Calculated properties

With r²SCAN, we obtain for the (131) surface of monoclinic Ho3Tm2S6 (space group No. 12) a work function of 2.53 eV.
Calculations on the (101) surface of Sc2InAl (space group P4/mmm) with r²SCAN yield a work function of 3.85 eV.
With r²SCAN, we obtain for the (001) surface of orthorhombic MoNiB2 (space group No. 62) (spin-paired calculation) a work function of 4.54 eV.
Calculations on the (011) surface of orthorhombic TiAsTe (space group No. 71) with r²SCAN+D4 yield a work function of 4.96 eV.
Calculations on the (01-18) surface of Y4P3 (space group R-3m) with r²SCAN yield a work function of 3.26 eV.
Calculations on the (100) surface of monoclinic VW2Mo2 (space group No. 12) with r²SCAN yield a work function of 4.19 eV.
Calculations on the (221) surface of cubic ScNi2Al (space group No. 225) (spin-paired calculation) with r²SCAN yield a work function of 3.60 eV.
With GGA-PBEsol, we obtain for the (201) surface of NP-LaPdSn a work function of 3.30 eV.
With r²SCAN, we obtain for the (100) surface of monoclinic Sc2Hf3Ge4 (space group No. 14) a work function of 4.76 eV.
With r²SCAN, we obtain for the (013) surface of orthorhombic YFe5B2 (space group No. 71) a work function of 3.86 eV.
With r²SCAN, we obtain for the (100) surface of orthorhombic MnFeGa (space group No. 62) a work function of 4.10 eV.
With GGA-PBEsol, we obtain for the (12-32) surface of Hf2NiGa3 (space group R-3m) (no spin) a work function of 4.05 eV.
With r²SCAN, we obtain for the (20-1) surface of monoclinic Y2W2C3 (space group No. 12) a work function of 2.54 eV.
Calculations on the (110) surface of cubic Li2PdIn (space group No. 216) with GGA-PBEsol yield a work function of 3.92 eV.
With r²SCAN+rVV10, we obtain for the (100) surface of monoclinic RhPt3Sb8 (space group No. 10) a work function of 4.77 eV.
With r²SCAN, we obtain for the (110) surface of cubic Co2MnGe (space group No. 225) a work function of 4.63 eV.
Calculations on the (102) surface of tetragonal BaAg2Sn2 (space group No. 139) with r²SCAN+rVV10 yield a work function of 3.52 eV.
Calculations on the (102) surface of tetragonal TcCo2In4 (space group No. 123) with r²SCAN yield a work function of 4.21 eV.
Calculations on the (107) surface of alpha-ThSi2-type LaGe2 (space group No. 141) with r²SCAN yield a work function of 3.75 eV.
With r²SCAN, we obtain for the (100) surface of orthorhombic Zr2S (space group No. 58) a work function of 3.97 eV.
Calculations on the (221) surface of orthorhombic Ca3Sn5 (space group No. 63) with r²SCAN yield a work function of 3.36 eV.
Experimentally, Sm (rhombohedral, R-3m) has a work function of 2.7 eV. With r²SCAN, we obtain for the (331) surface of fcc Sm a work function of 3.00 eV.
Calculations on the (111) surface of cubic Ir3Cu (space group No. 221) with r²SCAN yield a work function of 5.36 eV.
With r²SCAN+rVV10, we obtain for the (11-22) surface of hexagonal Sc3Hf2Sb3 (space group No. 193) a work function of 3.63 eV.